Simulation summary

amorphous InGaZnO₄ (a-InGaZnO₄), In atom (bonded to 6 O; 3.56 Å from the defect) at interstitial H (charge -1; as H on metal; nearest metals Zn at 1.7 Å, In at 1.9 Å, Zn at 2.4 Å, In at 3.1 Å and Ga at 3.5 Å)
functional: r2SCAN
remark: such values missed their lab check, which had only other elements; a learned potential made the glass; usually not the lowest form at this charge; the sign means little, as η is near 1
¹¹⁵In C_Q: -152 MHz
asymmetry parameter η of the electric field gradient tensor: 0.91